Simulation summary

[r2SCAN] IrTa14W (space group No. 65): mean Bader atomic volume of tantalum = 17.0 Å^3, mean Bader atomic volume of tungsten = 19.5 Å^3, mean Bader atomic volume of iridium = 22.6 Å^3
[r2SCAN] BaBeNpS4 (space group P21/m): mean Bader atomic volume of barium = 26.5 Å^3, mean Bader atomic volume of beryllium = 1.9 Å^3, mean Bader atomic volume of neptunium = 19.0 Å^3, mean Bader atomic volume of sulfur = 28.0 Å^3
[r2SCAN] F4PdSr (space group No. 140): mean Bader atomic volume of strontium = 16.3 Å^3, mean Bader atomic volume of palladium = 17.4 Å^3, mean Bader atomic volume of fluorine = 14.0 Å^3
[r²SCAN+rVV10] C6H18AsO6P3S6 (space group No. 2): mean Bader atomic volume of carbon = 9.3 Å^3, mean Bader atomic volume of hydrogen = 6.8 Å^3, mean Bader atomic volume of arsenic = 16.4 Å^3, mean Bader atomic volume of phosphorus = 6.0 Å^3, mean Bader atomic volume of oxygen = 14.4 Å^3, mean Bader atomic volume of sulfur = 31.5 Å^3
[r²SCAN+U] CsF8K2U (space group No. 139): mean Bader atomic volume of cesium = 34.5 Å^3, mean Bader atomic volume of potassium = 19.6 Å^3, mean Bader atomic volume of uranium = 14.5 Å^3, mean Bader atomic volume of fluorine = 15.7 Å^3
[r2SCAN] Au6InZr (space group No. 12): mean Bader atomic volume of zirconium = 12.9 Å^3, mean Bader atomic volume of gold = 19.7 Å^3, mean Bader atomic volume of indium = 15.7 Å^3
[r²SCAN+rVV10] C10H7BrN2O2 (space group No. 2): mean Bader atomic volume of carbon = 9.7 Å^3, mean Bader atomic volume of hydrogen = 5.7 Å^3, mean Bader atomic volume of oxygen = 16.5 Å^3, mean Bader atomic volume of nitrogen = 13.5 Å^3, mean Bader atomic volume of bromine = 36.0 Å^3
[r2SCAN] NiTa2 (space group No. 69): mean Bader atomic volume of tantalum = 16.1 Å^3, mean Bader atomic volume of nickel = 14.1 Å^3
[r2SCAN] Ga6SnZn3 (space group No. 36): mean Bader atomic volume of zinc = 16.2 Å^3, mean Bader atomic volume of gallium = 18.8 Å^3, mean Bader atomic volume of tin = 25.8 Å^3
[r²SCAN+rVV10] Ca3Sb4Zn2 (space group No. 12): mean Bader atomic volume of calcium = 15.1 Å^3, mean Bader atomic volume of zinc = 17.7 Å^3, mean Bader atomic volume of antimony = 39.7 Å^3
[r2SCAN] CoIrP (space group F-43m): mean Bader atomic volume of cobalt = 10.1 Å^3, mean Bader atomic volume of iridium = 17.1 Å^3, mean Bader atomic volume of phosphorus = 11.0 Å^3
[r2SCAN] Ir2ZnSi (space group Cmcm): mean Bader atomic volume of iridium = 18.3 Å^3, mean Bader atomic volume of zinc = 10.2 Å^3, mean Bader atomic volume of silicon = 7.9 Å^3